compound  symmetry  functional  magnetic moment [μB per atom]
tetragonal BeZnSi₂P₄  #82  r2SCAN  0.00